DFT results

Within LDA, orthorhombic Al₆AsSb₅ (Pmm2) is found to have a computed band gap of 0.9 eV.

Within PBEsol, orthorhombic SrPtH₄ (Immm) (shear strain of +1.12% between the [001] and [100] directions) is found to have a computed band gap of 1.3 eV.

cubic FeCo₂Pb (Fm-3m) (constrained to the FeCo₂Ga lattice) was studied in HSE06, where its computed band gap equals 0.0 eV.

Within HSEsol, CuAu-type NbIr (uniaxial strain ∥ [001]: +1%) is found to have a computed band gap of 0.0 eV. Measurements on unstrained NbIr (phase not stated) find a band gap of 0 eV (a metal, no gap).

tetragonal MgBeSi₂As₄ (I-4) ((001) in-plane biaxial strain of -3%) was studied in HSE06, where its computed band gap equals 1.7 eV.

Within MS1, monoclinic C₄H₁₀Cl₂N₁₀Zn (C2/c) ((001) plane strained biaxially by +3.6%, remaining dimensions unchanged) is found to have a computed band gap of 4.8 eV.

orthorhombic Cu₂TiSe₂Te (Imm2) ((001) in-plane biaxial strain of -3%) was studied in SCAN+rVV10, where its computed band gap equals 0.4 eV.

trigonal InSiS₃ (P-31m) (uniaxial strain ∥ [1-100]: +2%) was studied in HSE06+D3, where its computed band gap equals 2.2 eV.

tetragonal CoPt₂Ni₃Si₆ (P4mm) (uniaxial strain ∥ [110]: +1%) was studied in r²SCAN, where its computed band gap equals 0.0 eV.

Within HSE06, cubic KBaP (F-43m) is found to have a computed band gap of 1.8 eV.

cubic Zr₃AlC (Pm-3m) was studied in HSE06, where its computed band gap equals 0.0 eV.

Within r²SCANh, tetragonal strontium peroxide (I4/mmm) (uniaxial strain ∥ [100]: +2%) is found to have a computed band gap of 4.2 eV.

Within HSE06, Pb6SSeTe4 (Cm) is found to have a computed band gap of 1.0 eV.

Within PBEsol, rhombohedral NbAu₄ (R-3m) is found to have a computed band gap of 0.0 eV.

rhombohedral Fe₄CoAl₂ (R-3m) (pressure: 2 GPa) was studied in MS-B86bl, where its computed band gap equals 0.0 eV.

Within HSE06, Zr3Pd2NiAl3 (P-62m) is found to have a computed band gap of 0.0 eV.